First-principles data

Calculations on Li3Pb (111) (Fm-3m) with r2SCAN yield a work function Φ of 3.09 eV.
Calculations on Li5Cu2Fe5O12 (Imm2) with HSE06 (remark: with a line 100% as strong at 421 cm⁻¹) yield a frequency ω of the mode with the highest IR intensity at the HSE06 level of 188 cm-1.
Calculations on PtAg7 (Fm-3m) with r2SCAN, with independent particles yield a film k at 365 nm of 2.04 and a film refractive index at 365 nm of 1.32.
Calculations on InGa3O6 (R3) (temperature: 900, bands: hse06, carriers: electrons, doping: 19) with r2SCAN's bands fitted to HSE06's (with spin-orbit coupling) yield a band-gap energy of the bands employed, from HSE06 with spin-orbit coupling (SOC) of 3.94 eV.
With r2SCAN's bands fitted to HSE06's (with spin-orbit coupling), we obtain for SrAg2GeS4 (I-42m) (temperature: 300, bands: hse06, doping: 19) an Eg used (HSE06+SOC, < 0 for band overlap) of 1.36 eV.
With r2SCAN+rVV10, we obtain for CsHg3Bi (112) (I4mm) a γ_surf of 0.33 J/m2.
With r2SCAN+rVV10, we obtain for Ca2In2S5 (P-3m1) a volume per atom of 24.9 Å^3/atom.
With r2SCAN+U, we obtain for ZnCr2O4 (Fd-3m) a thermal-conductivity-weighted median phonon mean free path Λ50 at 300 K (Boltzmann transport, r2SCAN with Hubbard U) of 250.1 nm and a four-phonon contribution to the total scattering rate of heat-carrying phonons at 300 K (BTE, r2SCAN+U) of 4.0 %.